Calculated properties

Formula & System & Theory & Remark & Result \\
\hline
thermal ALD of Mo2N on Mo/N-terminated β-Mo2N(001) from Mo(CO)6, then (CH3)2NNH2 & doses: 10 Pa for 2 s then 100 Pa for 10 s, with 5 s purges & a mean-field microkinetic model on r2SCAN+rVV10//rev-vdW-DF2 (worse than guessing on published processes) & this model missed its lab check; the model lacks some of a nitride's states, so a lack of growth may be false; growth from the precursor alone may be false; the model has no sink for the precursor's carbon, so any that stays limits growth; saturation is unsure, as dense layers rebuild the surface; no growth of Mo2N, with solid C favoured; that may be false, as this functional puts deposition too far uphill & net Mo atom uptake per ALD cycle at 100 °C 0.00 atoms/nm²; net N atom uptake per ALD cycle at 100 °C 0.00 atoms/nm²; net Mo atom uptake per ALD cycle at 200 °C 0.00 atoms/nm²; net N atom uptake per ALD cycle at 200 °C 0.00 atoms/nm² \\
thermally activated ALD of MoSi$_{2}$ on the silicon-terminated (10$\bar{1}$1) plane of its hexagonal form, dosing MoCl$_{4}$ and then SiH$_{3}$N(CH$_{3}$)$_{2}$ & doses: 10 Pa for 2 s then 100 Pa for 10 s, with 5 s purges & a mean-field microkinetic model on optB88-vdW//rev-vdW-DF2 (worse than guessing on published processes) & this model missed its lab check; some by-products' volatility is assumed; saturation is unsure, as dense layers rebuild the surface; no growth of MoSi2; that may be false, as this functional puts deposition too far uphill & net Mo atom uptake per ALD cycle at 100 °C 0.00 atoms/nm²; net Si atom uptake per ALD cycle at 100 °C 0.00 atoms/nm² \\
thermal ALD of Mo on Mo(110) using Mo(C$_{6}$H$_{6}$)$_{2}$ and NH$_{3}$ & doses: 10 Pa for 2 s then 100 Pa for 10 s, with 5 s purges & a mean-field microkinetic model on RPBE//rev-vdW-DF2 (worse than guessing on published processes) & this model missed its lab check; the model has no sink for the precursor's carbon, so any that stays limits growth; unlimited, CVD-like growth from an endless supply of gas, with solid Mo2C favoured; not yet steady & net Mo atom uptake per ALD cycle at 100 °C 3.1 atoms/nm² \\
thermal ALD of Mo5Si3 on Si-terminated Mo5Si3(110) from MoOCl4, then SiH2I2 & doses: 10 Pa for 2 s then 100 Pa for 10 s, with 5 s purges & a mean-field microkinetic model on optB88-vdW//rev-vdW-DF2 (worse than guessing on published processes) & this model missed its lab check; some by-products' volatility is assumed; saturation is unsure, as dense layers rebuild the surface; no growth of Mo5Si3, with solid SiO2 favoured; that may be false, as this functional puts deposition too far uphill & net Mo atom uptake per ALD cycle at 400 °C 0.00 atoms/nm²; net Si atom uptake per ALD cycle at 400 °C 0.00 atoms/nm² \\